lithium zinc nitride Li13Zn4N7 (space group No. 160); HSE; calculated band gap 0.90 eV